First-principles data

With HSE06, we obtain for an O vacancy with 2 H added, near the interface between amorphous SiO2 and the amorphous InGaZnO4 beneath it (model 2) (depth in a-InGaZnO4 = 0.5 Å, relative to interface 2) (remark: one site in one model; the defect moves or rebonds away from this site; a lower structure may be missing; the passivant doesn't stay bonded at the defect; a nearby site is lower; a lower state of another sort isn't counted; includes a wider rearrangement of the stack; an unsure charge correction; not checked against measurements) a binding energy (positive if bound) relative to 2 separate atoms of interstitial H 5.0 Å into the amorphous SiO2 (Fermi level at the VBM of amorphous InGaZnO4) of 0.66 eV.